conversion of surface-bound Al(CH3)3Cl and MoOCl3 into surface-bound Al(CH3)2Cl and MoO(CH3)Cl3 on Mo(321) | r2SCAN+rVV10//rev-vdW-DF2 (remark: the same calculation in rev-vdW-DF2 missed its lab check; only an estimate, as no saddle converged; further bonds break past the saddle) | E_a relative to separately adsorbed reactants 0.89 eV
one Cl atom replacing one O atom in amorphous Ga-Zn oxide (Ga:Zn atomic ratio 1:1), original O-site coordination: 1 Ga + 2 Zn at 1.79, 1.90 and 1.95 Å, respectively | HISS (remark: a learned potential made the glass; not checked against measurements; one site in one model; the ion has left its site, so it's more like an interstitial near a neutral vacancy) | E_CBM - E(+/-) 0.58 eV